formula; space group; experiment; functional; remark; result
KLaGe2O6; Imm2, #44; -; DFT-HSE06; -; "crystal density 6.375 g/cm3; mean nearest-neighbour distance 2.034 angstrom; a-axis length 5.365 angstrom; length of lattice vector b 7.578 angstrom; cell parameter along the c axis 5.372 angstrom; mean bond length between the Ge site and its 6 nearest neighbours 1.899 angstrom"
W3Mo; Cmmm, #65; -; DFT-r2SCAN; -; "crystal density 16.97 g/cm3; mean nearest-neighbour distance 2.740 angstrom; a-axis length 6.323 angstrom; length of lattice vector b 12.66 angstrom; cell parameter along the c axis 3.166 angstrom; average first-shell bond length around the W site 2.882 angstrom"
CuAgCd2Ga2Se6; P1, #1; -; DFT-r2SCAN; -; "crystal density 5.561 g/cm3; mean nearest-neighbour distance 2.457 angstrom; a-axis length 7.153 angstrom; length of lattice vector b 7.162 angstrom; cell parameter along the c axis 7.215 angstrom; Ag–neighbour distance averaged over the 4 closest atoms 2.617 angstrom"
Sr3AsP; P3m1, #156; -; DFT-PBEsol; -; "crystal density 4.009 g/cm3; mean nearest-neighbour distance 3.089 angstrom; P–neighbour distance averaged over the 8 closest atoms 3.205 angstrom; As–neighbour distance averaged over the 8 closest atoms 3.219 angstrom"
Pb3Se4; Pbam, #55; -; DFT-r2SCAN; -; "crystal density 7.263 g/cm3; mean nearest-neighbour distance 2.844 angstrom; a-axis length 8.284 angstrom; length of lattice vector b 12.16 angstrom; cell parameter along the c axis 4.255 angstrom; average first-shell bond length around the Se site 3.017 angstrom"
Cd2AlBiO6; R3, #146; -; DFT-r2SCAN; -; "crystal density 7.891 g/cm3; mean nearest-neighbour distance 2.001 angstrom; a-axis length 5.455 angstrom; cell parameter along the c axis 13.64 angstrom; mean bond length between the Cd site and its 6 nearest neighbours 2.374 angstrom"
MgZnInSn; P3m1, #156; -; DFT-r2SCAN; -; "crystal density 5.573 g/cm3; mean nearest-neighbour distance 2.773 angstrom; a-axis length 4.427 angstrom; cell parameter along the c axis 5.674 angstrom; mean bond length between the Zn site and its 8 nearest neighbours 2.778 angstrom"
MoNiGe2; P4mm, #99; -; DFT-PBEsol; -; "crystal density 8.367 g/cm3; mean nearest-neighbour distance 2.589 angstrom; a-axis length 2.728 angstrom; cell parameter along the c axis 7.999 angstrom; mean bond length between the Ge site and its 12 nearest neighbours 2.877 angstrom"
zirconia; C2/m, #12; ZrO2 (phase not stated): density = 6.1 g/cm³ (ceramic, hot isostatically pressed); DFT-r2SCAN; -; "crystal density 4.592 g/cm3; mean nearest-neighbour distance 2.006 angstrom; a-axis length 13.26 angstrom; length of lattice vector b 3.986 angstrom; cell parameter along the c axis 7.058 angstrom; ∠(a, c) of the conventional cell 107.2 degrees"
Ti3Mo5; Im-3m, #229; -; DFT-r2SCAN; -; "crystal density 8.297 g/cm3; mean nearest-neighbour distance 2.726 angstrom; a-axis length 6.295 angstrom; mean bond length between the Ti site and its 8 nearest neighbours 2.726 angstrom"
LaAu2ZnGe2; P-3m1; -; DFT-r2SCAN; -; "crystal density 10.30 g/cm3; mean nearest-neighbour distance 2.711 angstrom; a-axis length 4.361 angstrom; cell parameter along the c axis 7.279 angstrom; mean bond length between the Ge site and its 10 nearest neighbours 2.942 angstrom"
chalcopyrite CuBSe2; I-42d; -; DFT-r2SCAN; -; "crystal density 5.703 g/cm3; mean nearest-neighbour distance 2.163 angstrom; a-axis length 5.289 angstrom; cell parameter along the c axis 9.671 angstrom; B–neighbour distance averaged over the 4 closest atoms 2.090 angstrom"
InS; R-3m; InS (Pnnm): density = 5.18 g/cm³; r2SCAN+rVV10; -; "crystal density 4.613 g/cm3; mean nearest-neighbour distance 2.524 angstrom; a-axis length 3.874 angstrom; cell parameter along the c axis 24.41 angstrom; mean bond length between the In site and its 4 nearest neighbours 2.591 angstrom"
Ga3AlO6; R-3, #148; -; DFT-r2SCAN; -; "crystal density 5.738 g/cm3; mean nearest-neighbour distance 1.894 angstrom; a-axis length 8.246 angstrom; cell parameter along the c axis 9.795 angstrom; Al–neighbour distance averaged over the 6 closest atoms 1.887 angstrom"
CdIn2PbO6; R3, #146; -; DFT-r2SCAN; -; "crystal density 8.045 g/cm3; mean nearest-neighbour distance 2.147 angstrom; a-axis length 5.598 angstrom; cell parameter along the c axis 14.72 angstrom; mean bond length between the In site and its 3 nearest neighbours 2.137 angstrom"
Ba2ZnO2I2; C2/m, #12; -; DFT-r2SCAN; doubtful: two programs disagree under PBEsol; "crystal density 5.299 g/cm3; mean nearest-neighbour distance 2.511 angstrom; cell parameter along the c axis 8.718 angstrom"